Computed values

## melilite-type strontium zinc silicate
r²SCAN results
bulk elastic modulus: 98 GPa

## sulvanite Cu3NbTe4 [P-43m]
r2SCAN+rVV10 results
bulk elastic modulus: 38 GPa